1. beta-SnSe [Cmcm], -0.75% biaxial strain in the (010) plane: rev-vdW-DF2 strain energy Es 1.189 meV per atom, avg. in-plane stress (+ = tension) -0.941 GPa
2. cubic lanthanum aluminate, +3% uniaxial strain along [001]: PET-OMat-S (machine-learned potential) strain energy Es 7.300 meV per atom, uniaxial stress (+ tensile, − compressive) 6.925 GPa
3. MgCdZnO3 (magnesium cadmium zinc oxide) [P2_1], +3% biaxial strain in the (001) plane: DFT-r2SCAN strain energy Es 6.269 meV per atom, avg. in-plane stress (+ = tension) 2.188 GPa
4. ScAlN2 [P-3m1], -0.75% biaxial strain in the (0001) plane: PET-OMAD-S (machine-learned potential) strain energy Es 1.869 meV per atom, avg. in-plane stress (+ = tension) -4.169 GPa
5. Hf2TiSiO8 [Cmm2], +2% biaxial strain in the (100) plane, other dimensions held: PET-OMat-S (machine-learned potential) strain energy Es 15.34 meV per atom, avg. in-plane stress (+ = tension) 10.49 GPa
6. SnGeSe2 [R-3m], +3% biaxial strain in the (11-20) plane: PET-OMat-S (machine-learned potential) strain energy Es 12.84 meV per atom, avg. in-plane stress (+ = tension) 2.625 GPa
7. InCu7O4 [P2/m], +1% uniaxial strain along [001]: MACE-MPA-0 (machine-learned potential) strain energy Es 0.140 meV per atom, uniaxial stress (+ tensile, − compressive) 0.318 GPa
8. K2CdSiSe4 [I-4], +1% uniaxial strain along [110]: DFT-PBE strain energy Es -0.078 meV per atom, uniaxial stress (+ tensile, − compressive) -0.075 GPa
9. GeSb2S4 [R3m], -1.5% biaxial strain in the (0001) plane: rev-vdW-DF2 strain energy Es 3.553 meV per atom, avg. in-plane stress (+ = tension) -1.574 GPa
10. Bi2Se [P-3m1], +2.4% biaxial strain in the (10-10) plane: SevenNet-l3i5 (machine-learned potential) strain energy Es 5.334 meV per atom, avg. in-plane stress (+ = tension) 1.077 GPa
11. pilsenite (Bi4Te3), -3% biaxial strain in the (0001) plane: DFT-PBE strain energy Es 12.22 meV per atom, avg. in-plane stress (+ = tension) -1.827 GPa
12. MgSnSeTe [P4/mmm], +1.5% uniaxial strain along [110]: DFT (LDA) strain energy Es 1.849 meV per atom, uniaxial stress (+ tensile, − compressive) 1.539 GPa